Calculated properties

## zircon (ZrSiO4), vacancy–H defect pair (Va_O–H_i), defect charge of -3
r²SCAN results
remark: such values missed their lab check, which had only other elements
initial-state Zr 3d binding-energy shift from the perfect crystal (one atom 1.6 Å from the defect's centre): -3.51 eV
initial-state Zr 3d binding-energy shift from the perfect crystal (one atom 2.1 Å from the defect's centre): -2.19 eV